1. Fe2PtAu (Pmmm): DFT (r2SCAN) shear modulus 76.8 GPa, elastic modulus 202 GPa, Poisson's ratio ν 0.31, crystal density 14.5 g/cm3, inverse volume compressibility 179 GPa, universal anisotropic index 0.96
2. Ba2AgGa (P21/m): DFT (r2SCAN) shear modulus 9.4 GPa, elastic modulus 25.0 GPa, Poisson's ratio ν 0.33, crystal density 5.27 g/cm3, inverse volume compressibility 25.0 GPa, universal anisotropic index 0.87
3. La$_{2}$Al$_{17}$ (R-3m): DFT (r2SCAN) shear modulus 31.1 GPa, elastic modulus 82.8 GPa, Poisson's ratio ν 0.33, crystal density 3.50 g/cm3, inverse volume compressibility 80.9 GPa, universal anisotropic index 0.13
4. Ag$_{3}$Zn$_{2}$Al (P4/mmm): DFT (r2SCAN) shear modulus 29.8 GPa, elastic modulus 82.0 GPa, Poisson's ratio ν 0.38, crystal density 8.51 g/cm3, inverse volume compressibility 110 GPa, universal anisotropic index 8.9
5. NiO2 (P63mc): r2SCAN+U+rVV10 shear modulus 53.8 GPa, elastic modulus 134 GPa, Poisson's ratio ν 0.24, crystal density 5.21 g/cm3, inverse volume compressibility 46.3 GPa, universal anisotropic index 13
6. Sr$_{4}$TeSe$_{3}$ (P2/c): r2SCAN+rVV10 shear modulus 28.5 GPa, elastic modulus 70.3 GPa, Poisson's ratio ν 0.23, crystal density 4.63 g/cm3, inverse volume compressibility 43.7 GPa, universal anisotropic index 0.74
7. C$_{28}$H$_{26}$Si$_{2}$ (P-1): r2SCAN+rVV10 shear modulus 3.9 GPa, elastic modulus 10.2 GPa, Poisson's ratio ν 0.32, crystal density 1.20 g/cm3, inverse volume compressibility 8.5 GPa, universal anisotropic index 6.3
8. HfZr3C2 (P-3m1): DFT (r2SCAN) shear modulus 54.3 GPa, elastic modulus 142 GPa, Poisson's ratio ν 0.31, crystal density 7.69 g/cm3, inverse volume compressibility 123 GPa, universal anisotropic index 6.1